Calculated properties

- K on Ta's site in amorphous TaB2, mean over sites: RPBE on r2SCAN geometries (remark: not checked against measurements; a learned potential made the glass) substitution energy (against bulk K and bulk Ta) 5.62 eV
- C incorporated interstitially just under the mixed Si–Ti termination of Ti₅Si₃(0001), energetically most favourable site up to 2.15 Å into the slab, at 2.1 C atoms per square nanometre: rev-vdW-DF2 largest displacement of a host atom 0.12 Å, strain energy of the host lattice 0.15 eV
- wet-etch step in which OH⁻(aq) cleaves the Si-Si bond of SiH₃-SiH₃ (cluster model of Si), 2 added explicit waters, c(etchant) = 1 mol/L, along the associative path: LC-ωPBE-D3(BJ)/SMD//B3LYP-D4 (remark: this method missed its lab check; the change with temperature is unreliable) log10 of the Eyring rate per bond in s⁻¹ (80 °C, 1 mol/L of etchant) 5.4
- HF-mediated Ge–Si bond scission in the SiGe model cluster GeH₂(SiH₃)-SiH₃ in water, etchant 1 mol dm⁻³, 1 additional explicit solvent water, direct route with no adduct: r2SCAN-D4/SMD//B3LYP-D4 (remark: this method missed its lab check) Gibbs energy of the reactant complex relative to the separated reactants (25 °C) 28.5 kJ/mol, Gibbs energy of the intermediate relative to the separated reactants (with the bond broken and a new group on the center, 25 °C) 226.5 kJ/mol, Gibbs energy of the second transition state relative to the separated reactants (H transfer, 25 °C) 237.7 kJ/mol, Gibbs energy of the product complex relative to the separated reactants (25 °C) 22.8 kJ/mol
- Si₂H₆ adsorbed on silicon-terminated PtSi(011) (lattice axes b < a < c) with a precoverage of 5.1 F per nm², surface cell area 1.58 nm²: rev-vdW-DF2 (remark: this method missed its lab check on clean surfaces; it may split as it lands) adsorption energy (negative if bound) -0.41 eV, change in adsorption energy from the clean surface (positive if weaker) -0.06 eV
- OH-terminated a-Ta₂O₅ with 1.6 HCl/nm² adsorbed (rearranged structure), 1.27 nm² surface cell: r2SCAN+rVV10 (remark: one patch of a glass that a learned potential made; the starting surface has a lower form) mean Bader charge before the modification (surface Ta bonded to 1 Cl of the added atoms) 3.03 e, mean Bader charge after the modification (surface Ta bonded to 1 Cl of the added atoms) 3.01 e, mean length of the intact back bonds to O before the modification (surface Ta bonded to 1 Cl of the added atoms) 1.971 Å, mean length of the intact back bonds to O after the modification (surface Ta bonded to 1 Cl of the added atoms) 1.985 Å
- oxidation of the Si–Ge linkage in the SiGe model compound Si(OH)F₂–GeH₃ with AcOOH in H2O, 3 extra explicit H2O, [etchant] = 1 M, multistep oxidation pathway: LC-ωPBE-D3(BJ)/SMD//B3LYP-D4 (remark: this method missed its lab check; ωB97M-V's barriers for Ge and SiGe are far above those from measured etch rates) Gibbs energy barrier at 25 °C (largest rise from the reactants or any minimum reached first) 81.9 kJ/mol, log10 of the Eyring rate per bond in s⁻¹ (25 °C, 1 mol/L of etchant) -1.5
- amorphous oxide with a metal composition of In:Ga:Zn = 1:4:1, O atom (bonded to 2 Ga and 2 Zn; 2.55 Å from the defect) at interstitial H (charge +1; as a hydroxyl; nearest metals Ga at 2.3 Å, Ga at 2.4 Å, Zn at 2.5 Å, Zn at 2.6 Å and Ga at 3.1 Å): r2SCAN (remark: such values missed their lab check; a learned potential made the glass) quadrupole coupling C_Q of ¹⁷O 1.73 MHz, field-gradient asymmetry η 0.63
- gas-phase dissociation NiH(dmamp) → NiH + dmamp, dmamp: 1-dimethylamino-2-methyl-2-propoxo: r2SCAN-D4//ωB97X-D3(BJ) (remark: not checked against measurements) bond dissociation energy at 0 K 3.74 eV
- β-Si₃N₄(0001) (NH₂: 6.0 nm⁻², NH: 6.0 nm⁻²), band of the antisymmetric N-H stretch of weakly hydrogen-bonded NH2 bonded to Si (one mode per cell) at the reacting site after the step N-H* + Si(nPr)(OMe)3 → N-Si(nPr)(OMe)2* + MeOH, cell area 1.5 nm²: rev-vdW-DF2 (remark: such values missed their lab check in r2SCAN+rVV10; the product may have lower forms) harmonic wavenumber 3490 cm-1
- the reaction O3* → O2* + O* on Rh(211) precovered with 7.5 O per nm², 1.07 nm² cell: RPBE//rev-vdW-DF2 (remark: a stray imaginary mode, so a lower structure may lie near; an adsorbed state may be short-lived; it may split as it lands; the layer rearranges into a higher form than its reference, and a lower one may exist; no saddle, as the path falls straight to the products) energy of the proposed path's top above the adsorbed reactant 0.06 eV
- interstitial H near the interface of amorphous HfO2 on monolayer WSe2, 0.4 Å into the monolayer WSe2 from interface 2, bonded to 1 O at charge +1, bonded to 2 Hf at charge -1: r2SCAN+rVV10 (remark: one site in one model; one charge is only metastable; the same calculation in HSE06 missed its lab check) transition level above valence band of monolayer WSe2 (+1/0) 3.12 eV
- aqueous cleavage of the Si-O bond of SiH-O at a corner of the cage Si4O6, whose other corners bear H (a cluster model of hydrogen silsesquioxane) by F⁻, 3 added explicit waters, c(etchant) = 1 mol/L, along the associative path: ωB97M-V/C-PCM//B3LYP-D4 (remark: this method missed its lab check; rough, as its top isn't a saddle) log10 of the Eyring rate per bond in s⁻¹ (25 °C, 1 mol/L of etchant) 5.3
- trigonal SiO₂ (space group P3₁21), (01-11)-oriented surface, O atom 1.23 Å under the outermost atom of a stepped α-quartz surface, 16.7 Å slab, 7.31 × 9.83 Å cell at 110°, one of the two slab faces: r2SCAN (remark: the slab may have begun to change phase, so it may depend on the thickness; the clean faces are a reconstruction, which may need heat to form; may depend on the slab's thickness; the indices depend on the axes' setting, which may be turned 180° about c from the usual one) Bader charge -1.63 e, shortest O-Si distance 1.611 Å
- aqueous-phase reaction of H2O with Si(SiH₃)F₂-SiH₃ (Si cluster model) that breaks the Si-Si bond, extra explicit H2O: 4, medium: pure water, path: associative, not the lowest found: DLPNO-CCSD(T)/CBS//B3LYP-D4 plus ωB97M-V/SMD solvation (remark: this method missed its lab check) Gibbs energy barrier at 25 °C (largest rise from the reactants or any minimum reached first) 98.8 kJ/mol
- reaction Al(C2H5)2(dmap)* → Al(C2H5)(dmap)* + C2H5* on Al/Cu-terminated θ-CuAl2(101), dmap: 1-dimethylamino-2-propoxide: harmonic transition-state theory on r2SCAN+rVV10//rev-vdW-DF2 (remark: the same calculation in rev-vdW-DF2 missed its lab check on barriers) log10 of the forward rate constant in s⁻¹ (200 °C) 6.2, log10 of the forward rate constant in s⁻¹ (300 °C) 7.3, log10 of the forward rate constant in s⁻¹ (400 °C) 8.1, log10 of the backward rate constant in s⁻¹ (300 °C, per site at unit coverages) 0.9, log10 of the reaction probability per collision from the gas (300 °C) 0.0